crystal & case & theory & remark & ¹¹⁵In quadrupole coupling C_Q (eQV_zz/h) [MHz] \\
\hline
amorphous mixed oxide of indium, gallium and zinc in the atomic proportions 4:2:3 & In atom (bonded to 6 O at 2.11 to 2.41 Å), defect-free, quenched sample 6 & HSE06 on r²SCAN geometries & such values missed their lab check, which had only other elements; a learned potential made the glass & 229 \\
amorphous form of InGaZnO$_4$ & In atom (bonded to 6 O at 2.07 to 2.43 Å), defect-free, quenched sample 8 & LAK on r²SCAN geometries & such values missed their lab check, which had only other elements; a learned potential made the glass & -290 \\